Simulation summary

Formula	Symmetry	System	Theory	Mean nearest-neighbor separation [angstrom]	z_max − z_min of the slab's atomic positions [angstrom]	Shortest interatomic contact [angstrom]
LiTl2TiCl6 (10-10) surface	R-3, No. 148	8.0 Å film	DFT (r2SCAN)	2.473	9.687	2.235